Within vdW-DF-C09, tetragonal PbZnTe2 (P4/mmm) is found to have a density of states within about 0.2 eV of the Fermi level of 0.364 states/eV per atom.
Within r2SCAN, hexagonal BaMoSe3 (P6_3/mmc) (at 1 GPa) is found to have a net moment of 0.30 μB/atom.
Within MGGAC, Xe (Im-3m) is found to have a calculated smallest direct gap of 8.158 eV. In the lab, Xe (solid, Fm-3m) shows a band gap of 9.28 eV (exciton absorption spectrum).
Within vdW-DF-cx, tetragonal MgIn2 (I4/mmm) is found to have a lowest optical phonon at the zone centre (negative if imaginary) of 59.32 cm⁻¹.
87R-silicon carbide (+0.75% uniaxial strain along [1-100]) was studied in LDA, where its calculated band gap equals 1.97 eV. Experimentally, unstrained SiC (2H, P63mc) has a band gap of 3.3 eV (indirect).
trigonal Ag8Li (P-3m1) (-2.25% uniaxial strain along [0001]) was studied in r2SCAN, where its density of states within about 0.2 eV of the Fermi level equals 0.263 states/eV per atom and its uniaxial stress, positive in tension equals -2.792 GPa.
Within LDA, Mg3Cu2Zn (Cmmm) (remark: doubtful: it includes the strain energy of another functional's geometry) is found to have an energy of formation of -0.07 eV/atom.
orthorhombic SiSe2 (silicon diselenide) (Ibam) (at 4 GPa) was studied in HSE06+D3, where its calculated band gap equals 2.19 eV. In the lab, SiSe2 (phase not stated) at ambient pressure shows a band gap of 2.4 eV.